Calculated properties

| Formula | Symmetry | System | Functional | Remark | Result |
|---|---|---|---|---|---|
| LaPdGaAl2 | Imm2 | - | BEEF-vdW | doubtful: it includes the strain energy of another functional's geometry | E_f -0.67 eV/atom |
| Sr2RuCoSi2 | P-4m2 | neutral silicon on the cobalt site, supercell size: 24 atoms, reference: pure elements | OFR2 | doubtful: it includes the strain energy of another functional's geometry | defect formation energy 1.28 eV |
| La5GaSe4 (100) surface | I4/m | d_slab = 19.2 Å | vdW-DF | - | DOS near EF (about ±0.2 eV) 0.511 states/eV per atom |
| PVS4 | C2/m | freestanding sheet, 1L | r2SCAN+D3(BJ) | - | magnetic moment 0.33 μB per atom |
| Sr2SiGeF2 | Cm | - | PET-MAD-S 1.6+D3(BJ) (machine-learned potential) | - | ΔH_mix relative to SrGeF (R-3m) and SrSiF (R-3m) 3.753 meV per atom |
| Cs2GaH4Cl | P4/mmm | - | r2SCAN | - | V/N 27.1 Å^3/atom |
| AgBi2Se3Cl | P21/m | (010) surface, 8.2 Å film | PBEsol | - | specific surface energy 0.38 J m⁻² |
| PdPtGe (100) surface | I-4m2 | d_slab = 6.0 Å | LDA | - | DOS near EF (about ±0.2 eV) 0.296 states/eV per atom |
| Rh4PdPt3O8 | R-3m | - | MACE-MPA-0 (machine-learned potential) | - | V/N 12.4 Å^3/atom |
| BaNiGa2 (10-10) surface | R-3m | d_slab = 3.6 Å | PBEsol | - | specific surface energy 1.09 J m⁻² |
| Au4Ag3In2 | C2/m | (001) surface, 8.4 Å film | PBEsol+D3 | - | computed VBM–CBM gap 0.00 eV |
| ZnIn2GeN4 (100) surface | I-42m | d_slab = 4.8 Å | HISS | - | computed Eg^dir 0.235 eV |